DFT results

With r²SCAN, we obtain for F lattice diffusion in face-centred cubic Rh (remark: this method missed its lab check) a migration barrier of the pair of substitutional F and a vacancy on Rh sites of 1.91 eV and a migration barrier of the interstitial F of 1.04 eV. Calculations on F diffusion along the coincidence interface of Rh(111) with β-Si3N4(0001) (matched at 25:3 surface cells, rotated by 30°, Si3N4 strained by 2% and 2%) with RPBE (remark: the same calculation in r2SCAN missed its lab check; an idealized interface) yield a migration barrier of the pair of substitutional F and a vacancy on Rh sites (along [-101]) of 2.54 eV and a migration barrier of the pair of substitutional F and a vacancy on Rh sites (along [1-21]) of 2.54 eV. Calculations on F diffusion along the Rh(111)/Ti-terminated TiN(111) coincidence interface (near-coincidence 16:13 cell, rotated through 13.9°, TiN layer under -0.4% and -0.4% in-plane strain) with r²SCAN (remark: this method missed its lab check; an idealized interface) yield a migration barrier of the pair of substitutional F and a vacancy on Rh sites (along [-101]) of 2.25 eV, a migration barrier of the pair of substitutional F and a vacancy on Rh sites (along [1-21]) of 2.25 eV, a migration barrier of the interstitial F (along [-101]) of 1.90 eV and a migration barrier of the interstitial F (along [1-21]) of 1.90 eV. With RPBE, we obtain for lateral F transport along the coincidence interface of the (111) face of Rh with the Si-terminated (111) face of 3C-SiC (near-coincidence 4:3 cell, rotated through 30°, SiC layer under 0.7% and 0.7% in-plane strain) (remark: the same calculation in r2SCAN missed its lab check; an idealized interface) a migration barrier of the pair of substitutional F and a vacancy on Rh sites (along [-101]) of 2.24 eV, a migration barrier of the pair of substitutional F and a vacancy on Rh sites (along [1-21]) of 2.24 eV, a migration barrier of the interstitial F (along [-101]) of 0.88 eV and a migration barrier of the interstitial F (along [1-21]) of 0.88 eV.